Simulation summary

The band of the Sn-Si stretch of SiH2 bonded to Cl and Sn (one mode per cell) at the reacting site after the step SiH2Cl2(g) → SiH2Cl* + Cl* (at the two atoms of one dimer (bare Si and bare Sn)) on Si(001)-(2×1) surface terminated with hydrogen except at the reaction site (cell area 2.4 nm²) was studied in r2SCAN+rVV10 (remark: the product may have lower forms), where its average length of the stretching bonds equals 2.569 Å, its k∥ (Cartesian, interatomic, along the bond) equals 7.4 eV/Å² and its participation of the named motion in the band equals 78 %. Within GGA-PBEsol, the band of the O-C stretch of CH3 bonded to O (mixed with the skeletal bend at Hf bonded to five O; the 3rd highest in wavenumber of 3 such; one mode per cell) at the reacting site after the step O-H* + Hf(OMe)4 → O-Hf(OMe)3* + MeOH on alpha-cristobalite SiO2 (101) surface carrying 4.9 × 10¹⁴ single silanols/cm² (cell area 1.6 nm²) (remark: the product may have lower forms) is found to have an average length of the stretching bonds of 1.422 Å.